Calculated properties

MgZn5STe3Se2 (Pm, monoclinic) by B1WC → calculated electronic band gap 1.92 eV
AgCrO3F (C2/m, monoclinic) by rVV10 → ΔEf -1.61 eV/atom
Co5Cu (P-6m2, hexagonal), (11-20) slab, slab thickness = 7.4 Å by hybrid DFT (HSE06) → calculated electronic band gap 0.00 eV
SrAl4O7 (strontium dialuminate) (C2/c, monoclinic), substitutional Ni on the Al site (NiAl) (site 1 of 2), on 1 of 8 sublattice sites by DFT-PBEsol → calculated gap between the highest occupied and lowest unoccupied levels 0.735 eV
MnPtGe (P-6m2) by PBEsol+SOC → calculated electronic band gap 0.00 eV
Cs2GeF2Br2Cl2 (Fmmm, orthorhombic) by DFT-PBEsol → cell volume per atom 29.2 Å^3/atom
Li2UBr6 (P-31c, trigonal), isolated sheet, 2-layer by rVV10 (remark: not the ground state) → largest local spin magnetic moment μ_spin 1.940 μB
Ba2Au (Fd-3m), (110) surface, 11.6 Å film by DFT-PBEsol → calculated electronic band gap 0.00 eV